Within a mean-field microkinetic model on optB88-vdW//rev-vdW-DF2 (worse than guessing on published processes), AB-type thermal ALD of Ru on the Ru(0001) surface (A = Ru(cymene)(TMM), B = O2) (doses: 10 Pa for 2 s then 100 Pa for 10 s, with 5 s purges, cymene: p-cymene, tmm: trimethylenemethane) (remark: this model missed its lab check; the model has no sink for the precursor's carbon, so any that stays limits growth; self-limited growth) is found to have a net Ru growth per cycle (300 °C) of 1.5 atoms/nm² and a net Ru growth per cycle (400 °C) of 1.7 atoms/nm².